Computed values

We ran r2SCAN on monoclinic Pb<sub>3</sub>Ca<sub>2</sub>O<sub>8</sub> [C2/m] (at 5 GPa) and found that its longest distance from Ca to its first shell of neighbours is 2.462 Å and its change in volume is -4.404 %.
When RuAg4 [R-3m] (on the lattice of RuPt4) is calculated with MACE-MPA-0 (machine-learned potential) (remark: without LO-TO splitting), the top optical phonon is 214 cm⁻¹.